Simulation summary

| crystal | case | theory | remark | result |
|---|---|---|---|---|
| amorphous InGaZnO4 of low density (5.53 g/cm³) | In atom (bonded to 5 O at 2.06 to 2.26 Å), defect-free, quenched sample 1 | r2SCAN | such values missed their lab check, which had only other elements; a learned potential made the glass | QCC C_Q for In-115 -152 MHz; quadrupole asymmetry parameter η 0.38 |
| amorphous ternary oxide containing indium and gallium in a mole ratio of 1 to 5 | In atom (bonded to 5 O at 2.05 to 2.32 Å), quenched structure 1, no defects | HSE06 on r2SCAN geometries | such values missed their lab check, which had only other elements; a learned potential made the glass | QCC C_Q for In-115 -307 MHz |
| amorphous In-Ga-Zn oxide (In:Ga:Zn = 2:2:1) | In atom (bonded to 6 O; 3.34 Å from the defect) at interstitial H (charge +1; as a hydroxyl; nearest metals Zn at 2.5 Å, Zn at 2.6 Å, Ga at 2.7 Å, In at 2.7 Å and In at 2.9 Å) | HSE06 on r2SCAN geometries | such values missed their lab check, which had only other elements; a learned potential made the glass | QCC C_Q for In-115 120 MHz |
| amorphous ternary oxide containing indium and gallium in a mole ratio of 1 to 1 | In atom (neighbours O at 2.04, 2.07, 2.10, 2.16 and 2.27 Å; nearest metal In at 3.09 Å; 3.1 Å from the defect) at interstitial H (charge +1; as a hydroxyl; nearest metals Ga at 2.4 Å, In at 2.7 Å, Ga at 2.8 Å, In at 2.9 Å and In at 3.1 Å) | HSE06 on r2SCAN geometries | such values missed their lab check, which had only other elements; a learned potential made the glass; includes a lasting rearrangement of the glass | QCC C_Q for In-115 -335 MHz; quadrupole asymmetry parameter η 0.45 |